Calculated properties

DFT-r2SCAN predicts that the (0 0 1) CuP2 surface (space group P21/c) (t_film = 6.9 Å) has an average distance from each atom to its closest neighbor of 2.191 angstrom, a separation of the film's two opposite outermost atomic planes of 5.900 angstrom and a shortest interatomic distance of 2.128 angstrom. DFT (LDA) gives an atomically thin sheet of LiTlCl4 (space group C2/m) (1L) (remark: doubtful) a hole conductivity effective mass (directional harmonic mean) of 3.496 m0. DFT-HSE06 predicts that the (101) surface of Hf5SnSb2 (space group I4/mcm) (10.0 Å film) has a density of electronic states g(E) within roughly 0.2 eV on either side of the Fermi level of 0.536 states/eV per atom. DFT-r2SCAN gives the (1 1 0) Ti2MnFe surface (space group Fm-3m) (t_film = 6.2 Å) (remark: doubtful) a density of electronic states g(E) within roughly 0.2 eV on either side of the Fermi level of 0.857 states/eV per atom, a DOS spin polarization near E_F of -28.59 % and a largest atomic spin magnetic moment of 3.333 Bohr magnetons. DFT-PBEsol gives the (110) surface of In2AlP3 (space group Cmc21) (8.0 Å film) an ionization potential (IP) of 5.54 eV. DFT-r2SCAN predicts that Fe6Co3PtNi2 (space group P4/mmm) has a density of electronic states g(E) within roughly 0.4 eV on either side of the Fermi level of 0.663 states/eV per atom, a DOS spin polarization near E_F of -58.12 % and a largest atomic spin magnetic moment of 3.044 Bohr magnetons. DFT-r2SCAN predicts that a film, in (101) orientation, of Cu2Al5 (about 8 Å thick, with platinum in place of the outermost copper) has an electron work function of 4.33 eV. DFT-r2SCAN predicts that Ga3Al2BAs6 (space group C2) has an a of 5.521 angstrom, a lattice constant b of 16.59 angstrom and a length of lattice vector c of 5.526 angstrom. optB86b-vdW gives Bi(Si) in orthorhombic SiS2 (space group Ibam) (on 1 of 16 sublattice sites) a total magnetic moment per cell of 0.998 Bohr magnetons and a largest atomic spin magnetic moment of 0.232 Bohr magnetons. DFT-HSE06 predicts that the (0001) surface of Mg6IrPd2 (space group P-3m1) (8.5 Å film) (remark: doubtful) has an electron work function of 3.02 eV. SevenNet-0 (machine-learned potential) gives GaAl4P4As (space group Imm2) a Voigt–Reuss–Hill shear modulus of 33.16 GPa, a Hill-averaged Young's modulus of 87.76 GPa, a VRH Poisson's ratio of 0.324, an estimated Vickers hardness (empirical correlation) of 5.006 GPa, a longitudinal wave speed c_L in a polycrystal of 6.582 km/s and a transverse sound velocity v_t of the polycrystalline aggregate of 3.362 km/s. optPBE-vdW gives a neutral As vacancy in CaCu6As2 (space group P4/mmm) (36-atom cell, from the pure elements) (remark: doubtful: it includes the strain energy of another functional's geometry) an energy of formation of 0.77 eV. DFT-r2SCAN predicts that the (001) surface of BaTiO3 (space group C2/m) (12.1 Å film) has an EA of 2.50 eV. When BaTiO3 (phase not stated) is measured, the electron affinity is 3.82 eV (conduction band minimum relative to vacuum). PBEsol+DMFT gives N(O) in infinite-layer CaCuO2 (on 1 of 16 sublattice sites) a largest local d moment surviving at long times in the paramagnet of 0.442 Bohr magnetons and a maximum short-time (τ = 0) d-shell moment of 0.892 Bohr magnetons. r2SCAN+rVV10 predicts that the (100) surface of TiRh2Al (space group I4/mmm) (8.2 Å film) has an electron work function of 4.51 eV. SOGGA11 gives Ti substituting for Sc (next to 2 Hf, 9 Sc and 1 Zr) in Sc8Hf2Zr (space group P-1) (1 in 24) (remark: doubtful: it includes the strain energy of another functional's geometry) a substitution energy of 0.24 eV.